Computed values

Co<sub>4</sub>HfZrSi<sub>4</sub>(010) surface in #12, 5.6 Å film by PW91 (remark: doubtful: it includes the strain energy of another functional's geometry) => surface energy 2.65 J/m²
GeSc<sub>2</sub>Se<sub>2</sub>Te<sub>2</sub> in #160, phosphorus on the selenium site (P<sub>Se</sub>) (3-fold site), 1 in 8 by PET-OMAD-S (machine-learned potential) (remark: doubtful: it includes the strain energy of another functional's geometry) => substitution energy 1.67 eV